Calculations on a sheet of NbSSe with PBEsol (remark: doubtful) yield a workfunction of 5.88 eV. Calculations on a two-dimensional structure of MoVTe4 with LDA yield a workfunction of 5.15 eV. Calculations on a two-dimensional structure of CuZnPCl (cell parameters taken from MnZnPCl) with PBEsol (remark: doubtful) yield a workfunction of 5.24 eV. Calculations on a two-dimensional structure of C (biaxial in-plane strain ε = -1.2%) with PW91 yield a workfunction of 4.20 eV. With PBE, we obtain for a two-dimensional structure of TaSnSe4 a workfunction of 5.31 eV. With WC, we obtain for a two-dimensional structure of Mo2ReS5Se (εxx = +2%, other strain components zero, x ∥ shortest lattice vector) (remark: doubtful) a workfunction of 4.42 eV. With PBE, we obtain for a two-dimensional structure of NbS2 (cell parameters taken from NbSe2) a workfunction of 5.36 eV. With LDA, we obtain for a two-dimensional structure of Nb3I8 a workfunction of 4.40 eV. Calculations on a two-dimensional structure of WZrSe4 with PBE yield a workfunction of 5.53 eV. Calculations on a sheet of GeBiGaTe4 with PBEsol (remark: doubtful) yield a workfunction of 4.84 eV. Calculations on a two-dimensional structure of HfNbS4 (uniaxial strain εxx = -1.2%, x ∥ shortest lattice vector) with PBE yield a workfunction of 5.41 eV. With PBE, we obtain for a two-dimensional structure of TaWS4 (biaxial in-plane strain ε = +1.5%) a workfunction of 5.88 eV. Calculations on a two-dimensional structure of TaRe2S5Se (+2.4% in-plane uniaxial strain perpendicular to the shortest lattice vector, other dimensions fixed) with r2SCAN (remark: doubtful) yield a workfunction of 4.89 eV. Calculations on a two-dimensional structure of ZnIn2S4 (biaxial in-plane strain ε = -2.4%) with PBE (remark: doubtful) yield a workfunction of 4.09 eV. With PBEsol, we obtain for a sheet of ReSeTe (on the lattice of WSeTe) (remark: doubtful) a workfunction of 3.82 eV. Calculations on a two-dimensional structure of MoReS4 (biaxial in-plane strain ε = +1.5%) with LDA yield a workfunction of 4.60 eV. With LDA, we obtain for a sheet of Sn2VSe6 (+3% biaxial strain in its plane) a workfunction of 5.93 eV. With MS2, we obtain for a two-dimensional structure of ZrTe2 (uniaxial strain εxx = +1%, x ∥ shortest lattice vector) a workfunction of 5.01 eV. With LDA, we obtain for a sheet of Cl a workfunction of 6.46 eV. With SCAN, we obtain for a two-dimensional structure of HfZrTaSe6 a workfunction of 5.05 eV. With HSE03, we obtain for a sheet of MnTe (on the lattice of CuTe) (remark: doubtful: this k-mesh is coarse for a metal) a workfunction of 4.26 eV. Calculations on a sheet of CrSbS3 (+2.4% biaxial strain in its plane) with WC (remark: doubtful) yield a workfunction of 4.95 eV. With PW91, we obtain for a two-dimensional structure of VOCl a workfunction of 5.30 eV. With LDA, we obtain for a sheet of NiSBr (+6% uniaxial strain along a shortest lattice vector) a workfunction of 5.62 eV. Calculations on a sheet of VS2 (-3% uniaxial strain in its plane, at right angles to a shortest lattice vector) with RPBE yield a workfunction of 5.79 eV. With PBEsol, we obtain for a sheet of NbMoS2Se2 (remark: doubtful) a workfunction of 5.68 eV. With PBEsol, we obtain for a two-dimensional structure of WVSe2Te2 (uniaxial strain εxx = +1.5%, x ∥ shortest lattice vector) (remark: doubtful) a workfunction of 4.72 eV. Calculations on a two-dimensional structure of TiTe2 with PBE yield a workfunction of 4.85 eV. Calculations on a two-dimensional structure of HfMoTe4 (biaxial in-plane strain ε = +0.8%) with HSE06 (remark: doubtful: the k-mesh, or the interpolation on it, may be too coarse) yield a workfunction of 5.43 eV. Calculations on a two-dimensional structure of MoTe2 (biaxial in-plane strain ε = -0.8%) with PBE yield a workfunction of 4.38 eV. Calculations on a two-dimensional structure of TiSTe (uniaxial strain εyy = +0.75%, y in-plane and ⊥ shortest lattice vector) with rSCAN yield a workfunction of 5.17 eV. Calculations on a sheet of TiSnSSe3 (-1% uniaxial strain along a shortest lattice vector) with LDA yield a workfunction of 5.68 eV.